magnesium selenate [Pmn21]; CAM-B3LYP; theoretical direct band gap 8.919 eV
Ga2SeI4 [I4/mmm]; PET-OMAD-S (machine-learned potential) (remark: without LO-TO splitting); ω_max(Γ) 161 cm^-1
paraelectric barium monoaluminate, uniaxially strained by +3% along [0001], zero transverse strain; GGA-PBEsol; energy relative to the unstrained structure 8.153 meV/atom; σ_uniaxial (tensile > 0) 6.070 GPa
Li2TeBr6 [R-3]; rVV10; directionally averaged hole effective mass (harmonic mean) 1.554 m_e; G_VRH 9.73 GPa; E_Hill 24.82 GPa; C11 40.29 GPa; C12 12.62 GPa; C13 9.46 GPa
MgLa2Y [P4mm], +0.8% (001) biaxial strain; HSE; theoretical bandgap 0.0 eV
ZnInGa [P4/nmm]; PET-OMAD-S (machine-learned potential) (remark: without LO-TO splitting); ω_max(Γ) 161 cm^-1
Sc2NiAl [Pmm2]; DFT-LDA; electronic density of states near the Fermi level (within about 0.2 eV) 0.565 states/eV per atom; mean carrier speed at the Fermi energy 3.182 10⁵ m/s
NBT [R3]; r2SCAN+D3(BJ)-ATM; enthalpy of formation -2.7 eV atom⁻¹
MgPt5 [Cmmm]; PET-OMAD-S (machine-learned potential); atomic volume 15 Å³ per atom
ordered LaIn0.75Ga0.25 [R-3m]; GGA-PBEsol; electronic density of states near the Fermi level (within about 0.2 eV) 0.609 states/eV per atom; G_VRH 22.60 GPa; E_Hill 59.65 GPa; C11 97.03 GPa; C12 42.35 GPa; C13 26.15 GPa
Cs2CaCd2Se4 [C2/m]; HSE; theoretical bandgap 2.5 eV
SrAu2In [R-3m]; DFT-LDA; atomic volume 24 Å³ per atom
Ba2CoAuN [P4/mmm], P = 1.5 GPa; GGA-PBEsol; atomic volume 22 Å³ per atom
Cu2CdSiSeTe3 [Cm]; r²SCAN (remark: without LO-TO splitting); ω_max(Γ) 367 cm^-1
Mn2Ge3S2Se3 [R3m], at 0.5 GPa; PET-OMat-S (machine-learned potential); atomic volume 20 Å³ per atom
ordered RbNaSe0.5Te0.5 [P4mm]; PET-OMat-S (machine-learned potential); G_VRH 9.35 GPa; E_Hill 23.64 GPa; C11 31.81 GPa; C12 5.81 GPa; C13 12.45 GPa; C33 25.60 GPa